r2SCAN+rVV10 predicts that RuVSe₄ (ruthenium vanadium selenide) (P1, #1) has an energy above the ground-state hull of 46 meV atom⁻¹, a cohesive energy of the solid of 4.40 eV/atom, a DOS at the Fermi level of 0.15 per eV per atom, an unrenormalised electronic heat capacity coefficient of 2.16 mJ/(mol K²) and a density of 6.43 g/cm³.